PBEsol predicts that As1 Ba2 Lu1 O6 in Fm3̄m has a bulk modulus of 155 GPa.

PBEsol predicts that AgPt3 in Pmmm has a bulk modulus of 236 GPa.